{"compound": "Ga2Al2BAs5", "space_group": "R3m, no. 160", "method": "DFT (PBEsol)", "cell volume per atom [A^3/atom]": 21.0}
{"compound": "cubic KMnCl3", "system": "at a pressure of 1 GPa", "method": "r2SCAN meta-GGA", "remark": "doubtful", "electron effective mass [m₀]": 2.90}